{"compound": "Ca2CuAu4Si3", "space_group": "P-4m2", "method": "DFT-r2SCAN", "N_3d(EF) of Ca in states/(eV·Ca atom)": 0.27, "N_3d(EF) of Cu in states/(eV·Cu atom)": 0.082, "N_5d(EF) of Au in states/(eV·Au atom)": 0.10, "N_3p(EF) of Si in states/(eV·Si atom)": 0.42}